First-principles data

formula	symmetry	case	theory	AIMD crystal volume at 1000 K [A^3/atom]
rhombohedral V<sub>2</sub>Ta<sub>3</sub>AgO<sub>13</sub>	R-3c	temperature: 1000, phases: crystal	r2SCAN+rVV10	12.57